transition-state theory on optB88-vdW//r²SCAN+rVV10 (no better than guessing on published processes) run on clean (110) surface of molybdenum in comparison with amorphous SiO2 bearing 4.1 OH per square nanometer, initial uptake of tricarbonyl(cycloheptatriene)molybdenum after the inhibitor pyridine (100 Pa; a layer with a one-molecule gap in each cell wherever it stays), 10 Pa precursor partial pressure (remark: r2SCAN+rVV10 missed its lab check on sticking probabilities; first steps on ideal surfaces, not a film's selectivity; one patch of a glass that a learned potential made; the limits are for a further step that takes 1 s or no time; the slab has a lower form; this approach missed its lab check on selectivity; uptake on Mo(110) is rough; uptake on SiO2 may be too low) finished: lower bound on the base-10 logarithm of the uptake rate on Mo(110) relative to SiO2 at 150 °C = -16.1, lower bound on the base-10 logarithm of the uptake rate on Mo(110) relative to SiO2 at 250 °C = -11.6, lower bound on the base-10 logarithm of the uptake rate on Mo(110) relative to SiO2 at 350 °C = -10.1, upper bound on log10 of the uptake-rate ratio, Mo(110) to SiO2, at 150 °C = -12.4, upper bound on log10 of the uptake-rate ratio, Mo(110) to SiO2, at 250 °C = -8.0, upper bound on log10 of the uptake-rate ratio, Mo(110) to SiO2, at 350 °C = -4.9